{"formula": "vanadium nitride", "sg": "P6̄m2, no. 187", "case": "bound Cl–vacancy pair, with the vacancy on the N site,, Cl coordination: 6 V + 8 N, vacancy E_f included, Cl ref.: HCl with H₂ evolved, N ref.: pure element", "xc": "r2SCAN+rVV10 on rescaled r2SCAN geometries", "remark": "not checked against measurements", "solution energy E_sol excluding zero-point energy [eV]": 5.15, "solution energy including r2SCAN zero-point energy [eV]": 5.19}
{"formula": "niobium trialuminide", "sg": "I4/mmm, no. 139", "case": "Cu substitutional on Al, most stable of the symmetry-inequivalent sites, chemical-potential limits from the pure elements or the onset of spontaneous vacancies, other compounds neglected", "xc": "PBEsol on r2SCAN geometries", "remark": "not checked against measurements", "heat of solution of bulk copper at the Nb-rich limit [eV]": -0.01, "heat of solution of bulk copper at the Al-rich limit [eV]": 0.56}
{"formula": "ruthenium dioxide", "sg": "P4₂/mnm, no. 136", "case": "bound B–vacancy pair, with the vacancy on the Ru site,, relative to the defect-free crystal, B adjacent to 3 O, B₂H₆ as B source and H₂ as by-product, pure Ru as reservoir for the removed Ru", "xc": "RPBE on rescaled r2SCAN geometries", "remark": "not checked against measurements; run without spin, though r2SCAN would give the crystal moments", "solution energy E_sol excluding zero-point energy [eV]": -1.45, "solution energy including r2SCAN zero-point energy [eV]": -1.72}
{"formula": "zirconium", "sg": "P6₃/mmc, no. 194", "case": "Na substitutional", "xc": "PBEsol on r2SCAN geometries", "remark": "not checked against measurements", "solution energy of Na relative to bulk Na [eV]": 1.66}
{"formula": "amorphous Y2Si2O7", "case": "one Ar atom, at one cell's lowest site, centred 2.46 Å from the nearest atom of the undisturbed glass, closest contact Ar to O 2.72 Å", "xc": "PBE0-D3(BJ) on r2SCAN+rVV10 geometries", "remark": "not checked against measurements; a learned potential made the glass; bonds of the glass change", "ΔE_sol (free gas → dissolved state, negative if exothermic) [eV]": 0.72}
{"formula": "zirconium disilicide", "sg": "Cmcm, no. 63", "case": "Os substitutional on Si, lowest-energy inequivalent site", "xc": "optB86b-vdW on r2SCAN geometries", "remark": "not checked against measurements", "Os impurity formation energy, referenced to bulk Os and bulk Si [eV]": 1.33}
{"formula": "dinickel silicide", "sg": "Pnma, no. 62", "case": "Zn substitutional on Si, element-rich limits at μi = μi(pure element) or where a vacancy formation energy reaches zero, other compounds neglected", "xc": "PBEsol on r2SCAN geometries", "remark": "not checked against measurements", "heat of solution of bulk zinc at the Ni-rich limit [eV]": -0.87, "heat of solution of bulk zinc at the Si-rich limit [eV]": 1.00}
{"formula": "osmium", "sg": "P6₃/mmc, no. 194", "case": "Bi substitutional", "xc": "DFT-r2SCAN", "remark": "not checked against measurements", "solution energy of Bi relative to bulk Bi [eV]": 4.39}